{"compound": "F_ad on free-standing ML SnO", "method": "hybrid DFT (HSE06)", "remark": "such sites, shapes and spins missed their lab check", "vertical distance of F above the outermost atomic plane, charge 0 [Å]": 1.11, "Bader charge of the F atom in charge state 0 [e]": -0.80, "overall spin moment when the charge is -1 [μB]": 0.0, "minimum F–Sn distance for defect charge -1 [Å]": 2.06, "vertical distance of F above the outermost atomic plane, charge -1 [Å]": 1.12, "Bader charge of the F atom in charge state -1 [e]": -0.83}